scalar-relativistic r2SCAN gives an isolated pair of neutral K and Cr atoms (lowest electronic state found, spin-unrestricted) (remark: spin-contaminated, so the true ground state's may differ) a net number of unpaired electrons at 2.8 Å of 5.
rev-vdW-DF2 predicts that splitting of CHNC* into CH* + CN* on the mixed cobalt/silicon-terminated CoSi(100) surface (remark: this method missed its lab check) has an activation energy (Ea) relative to the adsorbed reactant state of 0.98 eV.
r2SCAN+rVV10 gives a rearranged form of α-cristobalite SiO2(101) with NH2, after replacing 1.2 NH2 per nm² by Cl (1.63 nm² surface cell) (remark: the surface is metastable, as it has a lower form) a vacuum-referenced VBM of the slab's upper half of -6.15 eV and a conduction band minimum of the slab's upper half relative to vacuum of -0.81 eV.
r2SCAN with semicore states predicts that a Ga atom (bonded to 5 O at 1.86 to 2.01 Å) in InGaZnO4 in a low-density amorphous state at 4.75 g/cm³ (quenched, defect-free, sample ID 4) (remark: such values missed their lab check; a learned potential made the glass; the sign means little, as η is near 1) has a ⁷¹Ga C_Q of -8.7 MHz.
rev-vdW-DF2 gives the splitting of adsorbed cyclo[CH(SiCl2)CHCHCHCH] into surface-bound Cp and SiCl2 fragments on the RhSi(011) slab terminated by silicon (MnP-type phase, cell edges b < a < c) a Si–C distance in the transition state, breaking bond of 2.45 angstrom, an imaginary frequency of the transition state (magnitude, rigid slab) of 222 1/cm, a transition-state net Bader charge of the adsorbate of -0.34 e and an E_ZPE(TS) − E_ZPE(IS) of -0.04 eV.
PBEsol on rescaled r2SCAN geometries gives interstitial B in Ru (P63/mmc) (most stable site, B next to 6 Ru, B taken from B2H6 with release of H2) (remark: the same calculation in r2SCAN missed its lab check on heats of solution) an E_sol (no ZPE) of 1.08 eV and an energy of solution corrected for zero-point vibrations using r2SCAN frequencies of 0.78 eV.
harmonic transition-state theory on RPBE//rev-vdW-DF2 gives cyclo[C(CH2CH3)(SiH3)CHCHCHCH]* → cyclo[C(CH2CH3)(SiH2)CHCHCHCH]* + H* on Ni-terminated δ-Ni2Si(100) (axes b < a < c) (remark: it probably has a faster way to split) a decadic logarithm of the forward rate coefficient in s⁻¹ at 200 °C of 13.0, a decadic logarithm of the forward rate coefficient in s⁻¹ at 300 °C of 13.1, a decadic logarithm of the forward rate coefficient in s⁻¹ at 400 °C of 13.1, a log10 of the site-normalized backward rate constant in s⁻¹ at unit coverages, 300 °C of 11.6 and a log10 of the reaction probability per gas-surface collision at 300 °C of 0.0.
HSE06 predicts that B on Si's site next to interstitial O in zinc-blende SiGe (F-43m) (an ordered alloy, in its lowest form at each charge) (remark: not checked against measurements) has a change in defect formation energy at -1.5% volumetric strain under hydrostatic deformation, charge state -1, Fermi level at the VBM of -39 meV, a change in defect formation energy at +1.5% volumetric strain under hydrostatic deformation, charge state -1, Fermi level at the VBM of 34 meV, a change in defect formation energy at -2% biaxial strain in the (001) plane, most favorable orientation, charge state -1, Fermi level at the VBM of -180 meV, a change in defect formation energy at +2% biaxial strain in the (001) plane, most favorable orientation, charge state -1, Fermi level at the VBM of -133 meV, an E_form(ε = -1%) − E_form(ε = 0), uniaxial σ ∥ [110], q = -1, EF = EV, lowest-energy orientation of -138 meV and an E_form(ε = +1%) − E_form(ε = 0), uniaxial σ ∥ [110], q = -1, EF = EV, lowest-energy orientation of -82 meV.
HSE06 on r2SCAN geometries predicts that an O vacancy (charge +1; the missing O was bonded to 2 In and 2 Zn; nearest metals In at 2.3 Å, In at 2.3 Å, Zn at 2.7 Å, Zn at 3.1 Å and In at 3.7 Å) in amorphous In-Ga-Zn oxide (In:Ga:Zn = 2:1:2) (remark: not checked against measurements; a learned potential made the glass; it may ionize in a larger cell; this form is never the stable one in HSE06) has a second-moment width √M2 of the full In, Ga and H ESR hyperfine envelope of 444.7 mT, a second-moment width √M2 of the full In, Ga and H ESR hyperfine envelope omitting the nucleus with the largest share of M2 of 54.3 mT and a spin-density participation ratio normalised to a cell of about 160 atoms of 0.045.
transition-state theory on ωB97M-V//PBE0-D3(BJ) with Lindemann falloff predicts that the gas-phase reaction cyclo[CH2CH2CH2CHCH] → CpH + H2 (remark: this method missed its lab check on main-group rates) has a base-10 logarithm of the reaction rate constant in s⁻¹ at 300 °C in N2 at 100 Pa of -9.8.
r2SCAN gives a substrate-free layer, 0.21 nm thick, parallel to the (110) plane of IrAl (Pm-3m) (1 monolayer) (remark: this method missed its lab check on elements' work functions; magnetic here, unlike the bulk, perhaps spuriously) a work function of 5.22 eV.
RPBE//rev-vdW-DF2 gives the reaction CH3CH2CH2* → CH3CH2CH* + H* on Ru/Si-terminated CsCl-type RuSi(110) an activation energy (Ea) relative to the adsorbed reactant state of 0.85 eV.
HSE06 on r2SCAN geometries predicts that an O atom (bonded to 2 In and 2 Zn; 3.81 Å from the defect) at an O vacancy (charge 0; the missing O was bonded to 2 In and 2 Zn; nearest metals In at 1.5 Å, Zn at 1.9 Å, In at 2.6 Å, Zn at 3.0 Å and Zn at 3.0 Å) in amorphous In-Zn-O with In:Zn = 1:2 (remark: such values missed their lab check; a learned potential made the glass; the sign means little, as η is near 1) has an electric quadrupole coupling constant C_Q of the O-17 nucleus of 0.92 MHz.
HSE06 on r2SCAN geometries predicts that an O atom (bonded to 1 In, 1 Ga and 1 Zn at 1.83 to 2.12 Å) in amorphous mixed oxide of indium, gallium and zinc in the atomic proportions 1:1:2 (quenched, defect-free, sample ID 3) (remark: such values missed their lab check; a learned potential made the glass) has an electric quadrupole coupling constant C_Q of the O-17 nucleus of 5.78 MHz.
transition-state theory on rev-vdW-DF2//r2SCAN+rVV10 predicts that the reaction O-Mg(C5H5)* + H2O → O-Mg(OH)* + CpH (co-reactant's ligand exchange; following O-H* + MgCp2 → O-Mg(C5H5)* + CpH; the grafted Mg is bonded to one O and two OH of the surface) on hydroxylated MgO(111) (bridging OH coverage 13.1 nm⁻²) (0.91 nm² surface cell) (remark: r2SCAN+rVV10 missed its lab check on barriers; a lower path may exist; the products lie above the transition state) has a log10(k/s⁻¹) from the adsorbed state at 300 °C of 6.4 and a log10(k/s⁻¹) from the adsorbed state at 400 °C of 7.4.
transition-state theory on r2SCAN+rVV10 predicts that the reaction Si-H + NH3 → Si-NH2 + H2 of one molecule with one Si-H bond in hydrogenated amorphous silicon carbide (SiC:H) with 42% H (modelled as Si40C44H60) (at one 1.49 Å bond picked as typical, with the attacked Si bonded to 2 H and 2 C, and the leaving H to 1 Si) (remark: not checked against measurements; the glass is a bond-switching model; no tunnelling or back reaction) has a log10 of the pre-exponential factor in s⁻¹ at 900 °C, including the zero-point contribution of 12.1.